DFT results

NaBi(110) slab (P4/mmm, #123), film thickness 12.0 Å by PBE+D3 → electron work function 3.5 eV
fcc gold by DFT (PBEsol) → a 4.080 Å; vs observed: a = 4.079 Å (fcc, 298 K, X-ray diffraction)
PdNiSi₄ (R-3m, #166) by DFT (PBEsol) → mean atomic volume 14 Å3/atom
6H-zinc(II) sulfide by DFT (PBE) → a 3.848 Å, c lattice constant 18.88 Å; vs observed: a = 3.82, c = 18.72 Å (6H)
Hf2ZrC3 (Immm) by DFT (PBEsol) → near-Fermi-level density of states (DOS, window half-width ≈ 0.2 eV) 0.146 states/eV per atom
In₂GaAlSb₄ (Cm, #8) by DFT (PBE) → density ρ 5.094 g cm⁻³, average nearest-neighbor distance 2.737 Å, a 15.05 Å, lattice parameter b 4.541 Å, c lattice constant 7.880 Å, β (conventional cell) 99.94 deg
TiTaC (Imma, #74), Sc_Ti, 1/8 substitution by DFT (r2SCAN) → near-Fermi-level density of states (DOS, window half-width ≈ 0.4 eV) 0.587 states/eV per atom
AgTaS₃(001) slab (Pnma, #62), film thickness 12.3 Å by DFT (PBEsol) → ionization potential (IP) 5.7 eV